Calculated properties

[optB88-vdW//rev-vdW-DF2] NH adsorbed on Al-terminated θ-CuAl2(001), 1.46 nm² surface supercell (remark: not checked against measurements; the surface itself rearranges): E_f per adsorbate at 10.9 nm⁻² (average, referenced to NH3(g) and H2(g)) = -1.33 eV, E_f per adsorbate at 11.6 nm⁻² (average, referenced to NH3(g) and H2(g)) = -1.24 eV, E_f per adsorbate at 13.0 nm⁻² (average, referenced to NH3(g) and H2(g)) = -1.05 eV
[r2SCAN+rVV10//rev-vdW-DF2] atomic Si overlayer on Ni-terminated δ-Ni2Si(100), with axes b < a < c, 1.05 nm² surface supercell (remark: not checked against measurements; the surface itself rearranges; at best metastable in rev-vdW-DF2): E_f per adsorbate at 21.0 nm⁻² (average, referenced to SiH4(g) and H2(g)) = -0.11 eV